Calculated properties

SiO2 (P6222) / DFT-PBEsol / energy relative to the C2221 structure 6.84 meV/atom
tetragonal rutile SnO2 / DFT-r2SCAN / energy relative to the C2221 structure -484.5 meV/atom